Computed values

4H-SiC (space group P63mc), Re on C's site, 4H polytype, quasi-cubic (k) C site, charge +3, Re relaxed off the site by r2SCAN → distance from Re to C (the 2nd to 3rd nearest C among the neighbors of Re and of its starting site) 2.48 Å, stretching force constant between Re and C (the 2nd to 3rd nearest C among the neighbors of Re and of its starting site) 2.2 eV/Å², distance from Re to Si (the 4th nearest Si among the neighbors of Re and of its starting site) 2.69 Å, stretching force constant between Re and Si (the 4th nearest Si among the neighbors of Re and of its starting site) 2.2 eV/Å²